DFT results

formula & space group & case & functional & remark & result & expt. \\
\hline
Ru$_3$PtGa$_4$ & #166 & neutral vacancy on the Ru sublattice (14-fold site), 32-atom cell & r2SCAN & - & DOS near E$_F$ (about ±0.4 eV) 0.362 states/eV per atom & - \\
CoNi$_2$Pt$_2$Pd & #119 & - & PET-OMat-S (machine-learned potential) & - & incompressibility 194 GPa & - \\
HfZrCu$_3$ & #63 & (0 0 1) surface, 8.4 Å film & HSE06 & - & work function Φ 3.89 eV & - \\
Tl2ZrBr6 & R-3 & In substituting for Tl, 1 in 8 & HSE06 & doubtful: it includes the strain energy of another functional's geometry & ΔE$_{sub}$ 0.39 eV & - \\
ordered inverse spinel Mg$_2$TiO$_4$ & - & Hf substituting for Ti, 1 in 4 & DD-r2SCANH & - & theoretical largest energy gap near the Fermi level 6.305 eV; theoretical ε(lowest unoccupied) − ε(highest occupied) 6.305 eV & - \\
rock-salt KBr & #225 & (0 0 1) surface, 13.1 Å film & PBEsol+D3(BJ) & - & ionisation energy 5.75 eV & KBr (Fm-3m): ionisation energy 8.37 eV (photoelectric threshold) \\
orthorhombic Ba$_2$SiO$_4$ & #62 & S substituting for O (site 2 of 3), 1 in 16 & HISS & - & theoretical largest energy gap near the Fermi level 6.454 eV; theoretical ε(lowest unoccupied) − ε(highest occupied) 6.454 eV & - \\
IrNi$_5$ & #8 & - & HSE06 & - & theoretical E$_g$ 0.00 eV & - \\
MgCu$_2$SiS$_2$Se$_2$ & #42 & - & PET-OMat-S (machine-learned potential) & - & volume per atom 20.6 Å³ per atom & - \\
LiMgH$_3$ & #148 & - & LAK & doubtful & hole effective mass m$_h$* harmonically averaged over directions 1.268 m_0 & - \\
Fe2Sb3 & R-3c & - & PBEsol & - & volume per atom 18.7 Å³ per atom & - \\
ordered Cs$_{0.5}$Rb$_{0.5}$MgP & #99 & - & HSE06 & - & hole effective mass m$_h$* harmonically averaged over directions 0.738 m_0; ΔE$_{mix}$ vs. P4/nmm CsMgP and P4/nmm RbMgP 3.708 meV atom⁻¹ & - \\